DFT results

## La3SbAs2 (Immm)
DFT (LDA) results
electronic density of states near the Fermi level (within about 0.2 eV): 0.126 states/eV per atom

## Ga4PAs2N (Amm2)
DFT (r2SCAN) results
electronic density of states near the Fermi level (within about 0.2 eV): 0.070 states/eV per atom

## HfVZn (P4/nmm)
hybrid DFT (HSE06) results
electronic density of states near the Fermi level (within about 0.2 eV): 0.739 states/eV per atom

## Ba2SrCaAg (P4/mmm)
hybrid DFT (HSE06) results
electronic density of states near the Fermi level (within about 0.2 eV): 0.949 states/eV per atom

## YPt4CuGa2 (P4/mmm), on the lattice of YRh4CuGa2
AM05 results
electronic density of states near the Fermi level (within about 0.2 eV): 0.542 states/eV per atom

## BaMgGa3 (I-4m2)
r2SCAN+rVV10 results
electronic density of states near the Fermi level (within about 0.2 eV): 0.339 states/eV per atom

## Si5C (Imm2), at 3 GPa
DFT (r2SCAN) results
electronic density of states near the Fermi level (within about 0.2 eV): 0.050 states/eV per atom

## L12 TaCo3, +0.75% biaxial strain in the (001) plane
rev-vdW-DF2 results
electronic density of states near the Fermi level (within about 0.2 eV): 0.936 states/eV per atom
average vF: 2.570 10⁵ m/s
ΔE vs. the undeformed cell: 1.678 meV atom⁻¹
average in-plane normal stress (+ tensile, − compressive): 2.912 GPa

## TiTe4 (P4/mcc)
hybrid DFT (HSE06) results
electronic density of states near the Fermi level (within about 0.2 eV): 0.135 states/eV per atom

## Mo3Cr5 (P4/mmm)
DFT (LDA) results
remark: doubtful
electronic density of states near the Fermi level (within about 0.2 eV): 0.718 states/eV per atom

## AuPt2Zn (I-4m2)
SG4 results
electronic density of states near the Fermi level (within about 0.2 eV): 0.594 states/eV per atom
average vF: 4.168 10⁵ m/s

## Nb2IrPt5 (I4/mmm)
optB88-vdW results
electronic density of states near the Fermi level (within about 0.2 eV): 0.978 states/eV per atom